Compound	Case	Method	Remark	ΔEB(Ga 2p) with respect to the pristine-film Ga average [eV]
amorphous InGaZnO4	Ga atom (with a share of the trapped electrons; neighbours O at 1.91 and 1.98 Å; nearest metal Zn at 2.57 Å; 2.39 Å from the defect) at an O vacancy holding one H (charge -1; as H on metal; the missing O was bonded to 3 In and 1 Ga; nearest metals In at 2.1 Å, In at 2.3 Å, Ga at 2.4 Å, In at 2.6 Å and Ga at 3.7 Å)	r2SCAN ΔSCF	not checked against measurements; a learned potential made the glass; metals trap two of the electrons, and in HSE06 such forms are almost never as stable as charge +1; without the cell's charged background, about 0.2 eV higher per unit of positive charge	-0.05
amorphous-phase Ga2O3	Ga atom (with a share of the trapped electrons; neighbours O at 1.90 and 1.95 Å; H at 1.68 Å; nearest metal Ga at 2.47 Å; 1.2 Å from the defect) at an O vacancy holding one H (charge -1; as H on metal; the missing O was bonded to 4 Ga; nearest metals Ga at 1.2 Å, Ga at 1.5 Å, Ga at 3.2 Å, Ga at 3.4 Å and Ga at 3.4 Å)	LAK ΔSCF on r2SCAN geometries	not checked against measurements; a learned potential made the glass; metals trap two of the electrons, and in HSE06 such forms are almost never as stable as charge +1; without the cell's charged background, about 0.2 eV higher per unit of positive charge	-0.04